Simulation summary

trigonal Si6Ge5Sn (P3m1) by DFT (PBEsol) -> lattice parameter a 3.971 Å, c-axis length 19.55 Å, mass density 4.044 g/cm³, mean nearest-neighbour distance 2.414 Å, shortest bond length from Ge to its first coordination sphere 2.404 Å, maximum first-shell Ge–neighbour separation r_max 2.540 Å